1. ScBrI2 (space group C2/m), at 6 GPa: MACE-MPA-0+D3(BJ) (machine-learned potential) lowest optical phonon at the zone centre (negative if imaginary) 35.72 cm⁻¹
2. Sn3RhLa (space group I4mm, no. 107): GGA-PBEsol (remark: without LO-TO splitting) highest zone-center phonon 236 cm-1